DFT results

zinc-blende AlAs / TASK / theoretical offset of the lowest direct gap above the band gap from the TASK meta-GGA 1.35 eV